Simulation summary

At the rev-vdW-DF2 level, monoclinic WSn<sub>3</sub>S<sub>2</sub>Se<sub>6</sub> in P2/m shows a DOS near E<sub>F</sub> (about ±0.4 eV) of 0.363 states/eV per atom.

According to BEEF-vdW, orthorhombic YbRuO<sub>3</sub> in Pnma (remark: 4f moments left out) has a DOS near E<sub>F</sub> (about ±0.4 eV) of 0.525 states/eV per atom, a near-E<sub>F</sub> spin polarization of -47.83 % and a largest atomic spin magnetic moment of 0.763 μB.